| compound | symmetry | system | theory | result |
|---|---|---|---|---|
| Ba3CuZn3 | Imm2 | - | r2SCAN+rVV10 | volume per atom 31.0 Å³/atom |
| TiGeO4 | Cmmm | start: r²SCAN | GW (G₀W₀@r2SCAN) | calculated band gap 3.19 eV |
| ilmenite-type VCuO3 (0001) surface | R-3, rhombohedral | - | r²SCAN | E_vac − E_VBM 4.83 eV |
| actinium aluminum selenide (Ac3AlSe6) | Cmc21, orthorhombic | - | r2SCAN+rVV10 | mass density 6.18 g/cm³; formation energy with respect to competing phases 29 meV per atom; E_coh 5.19 eV atom⁻¹ |
| BaPtP2O8 | C2/m, monoclinic | - | r2SCAN+rVV10 | shear modulus 42 GPa; modulus of elasticity 108 GPa |
| cadmium indium aluminum oxide (CdInAlO4) | Cmcm, orthorhombic | gap: HSE06, wavelength: 589, thickness: 500 | r2SCAN with independent particles and HSE06's gap, at 589 nm | refractive index n at 589 nm (below the direct band gap) 1.94; birefringence at 589 nm (if below the direct band gap) 0.049 |
| AlZnPS | R3m, rhombohedral | - | HSE | calculated band gap 1.49 eV |
| ScAsTe | Pnma | - | r²SCAN | mass density 6.09 g/cm³; formation energy with respect to competing phases 51 meV per atom; E_coh 4.15 eV atom⁻¹ |